{"formula": "erbium antimonide (ErSb)", "sg": "No. 221", "xc": "r2SCAN+rVV10", "color coordinate L*": 66, "CIELAB a* (+ red, − green)": -9, "yellowness (b*)": -9, "CIELAB chroma C*": 13}
{"formula": "intermetallic SrPd3Cu2", "sg": "No. 191", "xc": "DFT-r2SCAN", "color coordinate L*": 81, "CIELAB a* (+ red, − green)": 1, "yellowness (b*)": 1, "CIELAB chroma C*": 2}
{"formula": "intermetallic TiCoPdZn", "sg": "No. 99", "xc": "DFT-r2SCAN", "color coordinate L*": 77, "CIELAB a* (+ red, − green)": 4, "yellowness (b*)": 2, "CIELAB chroma C*": 4}
{"formula": "intermetallic RuIrCu", "sg": "No. 129", "xc": "DFT-r2SCAN", "color coordinate L*": 87, "CIELAB a* (+ red, − green)": 1, "yellowness (b*)": -1, "CIELAB chroma C*": 2}
{"formula": "intermetallic MgCoIr", "sg": "No. 74", "xc": "DFT-r2SCAN", "color coordinate L*": 83, "CIELAB a* (+ red, − green)": -1, "yellowness (b*)": 1, "CIELAB chroma C*": 2}
{"formula": "niobium vanadium antimonide (NbV5Sb2)", "sg": "No. 115", "xc": "DFT-r2SCAN", "color coordinate L*": 82, "CIELAB a* (+ red, − green)": 1, "yellowness (b*)": 1, "CIELAB chroma C*": 1}
{"formula": "intermetallic ScTaPt2", "sg": "No. 38", "xc": "DFT-r2SCAN", "color coordinate L*": 78, "CIELAB a* (+ red, − green)": -1, "yellowness (b*)": 5, "CIELAB chroma C*": 5}
{"formula": "intermetallic BaAg6Zn6", "sg": "No. 71", "xc": "DFT-r2SCAN", "color coordinate L*": 89, "CIELAB a* (+ red, − green)": 0.00, "yellowness (b*)": 5, "CIELAB chroma C*": 5}
{"formula": "intermetallic Ti4CrAl3", "sg": "No. 123", "xc": "DFT-r2SCAN", "color coordinate L*": 78, "CIELAB a* (+ red, − green)": 1, "yellowness (b*)": 0.00, "CIELAB chroma C*": 1}
{"formula": "intermetallic V5Re4", "sg": "No. 139", "xc": "DFT-r2SCAN", "color coordinate L*": 78, "CIELAB a* (+ red, − green)": 1, "yellowness (b*)": -2, "CIELAB chroma C*": 3}
{"formula": "intermetallic La4MgGa2", "sg": "No. 166", "xc": "DFT-r2SCAN", "color coordinate L*": 79, "CIELAB a* (+ red, − green)": 0.00, "yellowness (b*)": -5, "CIELAB chroma C*": 5}
{"formula": "strontium gallium aluminum germanide (Sr2Ga3Al4Ge)", "sg": "No. 115", "xc": "DFT-r2SCAN", "color coordinate L*": 81, "CIELAB a* (+ red, − green)": 0.00, "yellowness (b*)": -3, "CIELAB chroma C*": 3}
{"formula": "yttrium rhodium antimonide (Y2Rh2Sb)", "sg": "No. 71", "xc": "DFT-r2SCAN", "color coordinate L*": 74, "CIELAB a* (+ red, − green)": -3, "yellowness (b*)": 0.00, "CIELAB chroma C*": 3}
{"formula": "europium gold germanide (Eu2AuGe3)", "sg": "No. 69", "xc": "DFT-r2SCAN", "color coordinate L*": 74, "CIELAB a* (+ red, − green)": -3, "yellowness (b*)": 1, "CIELAB chroma C*": 3}
{"formula": "hafnium zirconium phosphide (HfZr2P)", "sg": "No. 63", "xc": "DFT-r2SCAN", "color coordinate L*": 78, "CIELAB a* (+ red, − green)": 0.00, "yellowness (b*)": 4, "CIELAB chroma C*": 4}
{"formula": "intermetallic DyRhBi", "sg": "No. 189", "xc": "DFT-r2SCAN", "color coordinate L*": 72, "CIELAB a* (+ red, − green)": 3, "yellowness (b*)": -3, "CIELAB chroma C*": 4}